When rhombohedral Mg3Ni7B2 [R-3m, No. 166] is calculated with DFT (r2SCAN), the volume is 11.6 A^3/atom.
When orthorhombic BiFeO3 [Pbam, No. 55] is calculated with r²SCAN+U, the ρ is 7.98 g cm⁻³ and the E_hull (compound itself excluded from the hull) is 26 meV atom⁻¹. In experiments on BiFeO3 (rhombohedral R3c), the density is 8.33 g/cm³ (powder, X-ray density, XRD Rietveld).
When triclinic Mn2F5 [P-1, No. 2] is calculated with DFT-PBE, the net spin moment is 0.00 Bohr magnetons per atom.
When shandite Co3Sn2S2 is calculated with DFT-PBE, the ρ is 7.19 g cm⁻³, the E_hull (compound itself excluded from the hull) is -25 meV atom⁻¹, the atomisation energy per atom is 4.27 eV per atom and the total DOS at the Fermi energy is 0.32 per eV per atom. In the lab, it shows a density of 7.25 g/cm³ (rhombohedral, 298 K, calculated from X-ray cell).
When rhombohedral YbScAs2 [R-3m, No. 166] is calculated with DFT (r2SCAN), the formation energy from the elements is -1.51 eV per atom.
When monoclinic Ba2SrMoO6 [C2/m, No. 12] is calculated with DFT (r2SCAN), the volume is 15.8 A^3/atom.
We ran r²SCAN linear response on cubic LiMnAuAl [F-43m, No. 216] (transition: Curie) and found that its paramagnetic Curie temperature θ_p from linear-response theory is 1357 K and its magnon band width W_mag (linear-response method) is 224 meV.
We ran DFT (r2SCAN) on RbFeW2O8 [P-3m1] and found that its volume is 17.6 A^3/atom.